Computed values

formula, symmetry, functional, energy of formation [eV per atom]
CuAgCdGeTe4, "I-4, tetragonal", r2SCAN+D3(BJ)-ATM+SOC, -0.19